Computed values

crystal	space group	system	theory	result
Ca2Cu3	Cmcm	(010) surface	r2SCAN meta-GGA	OH adsorption energy (r2SCAN) -1.78 eV; adsorption energy E_ads of Cl at the r2SCAN level -2.72 eV; difference in adsorption energy (Cl minus OH) at the r2SCAN level -0.941 eV
NiNb4S8	P6_3/mmc	(0001) surface plane	r2SCAN meta-GGA	OH adsorption energy (r2SCAN) -0.271 eV
Mg3Pd4Sb	R-3m	-	r2SCAN meta-GGA	OH adsorption energy (r2SCAN) -1.18 eV; OOH adsorption energy (r2SCAN) 2.51 eV; r2SCAN adsorption energy difference (OH minus OOH) -3.686 eV
ZrPd6Zn	P4/mmm	(201) surface plane, slab: large	r2SCAN meta-GGA	OH adsorption energy (r2SCAN) -1.27 eV
PdCu3Au4	P4/mmm	(104) surface plane	r2SCAN meta-GGA	OH adsorption energy (r2SCAN) 0.13 eV; OOH adsorption energy (r2SCAN) 3.67 eV; r2SCAN adsorption energy difference (OH minus OOH) -3.538 eV
Tb2PdAg	P4/mmm	(110) surface plane	r2SCAN meta-GGA	OH adsorption energy (r2SCAN) -2.40 eV; OOH adsorption energy (r2SCAN) 1.29 eV; r2SCAN adsorption energy difference (OH minus OOH) -3.691 eV
Os3Te8	R-3	(10-11) surface plane, slab: large	r2SCAN meta-GGA	OH adsorption energy (r2SCAN) 0.21 eV; OOH adsorption energy (r2SCAN) 3.31 eV; r2SCAN adsorption energy difference (OH minus OOH) -3.094 eV
theta-copper dialuminide	I4/mcm	(110) surface plane	r2SCAN meta-GGA	OH adsorption energy (r2SCAN) -1.68 eV; OOH adsorption energy (r2SCAN) 2.75 eV; r2SCAN adsorption energy difference (OH minus OOH) -4.428 eV
perovskite GdTiO3	-	(100) surface plane	r2SCAN meta-GGA	OH adsorption energy (r2SCAN) -2.55 eV
NiZn2	P4/mmm	(100) surface plane	r2SCAN meta-GGA	OH adsorption energy (r2SCAN) -1.01 eV; adsorption energy E_ads of Cl at the r2SCAN level -1.73 eV; difference in adsorption energy (Cl minus OH) at the r2SCAN level -0.724 eV
TaMoN	P4/nmm	(001) surface plane, slab: large	r2SCAN meta-GGA	OH adsorption energy (r2SCAN) -1.15 eV
LaMg3Al8	P3m1	(0001) surface	r2SCAN meta-GGA	OH adsorption energy (r2SCAN) -1.57 eV; adsorption energy E_ads of Cl at the r2SCAN level -1.98 eV; difference in adsorption energy (Cl minus OH) at the r2SCAN level -0.404 eV